Simulation summary

* Tl3CuSb2Te2 (space group P-4m2): r²SCAN+SOC density of states within about 0.2 eV of the Fermi energy 0.115 states/eV per atom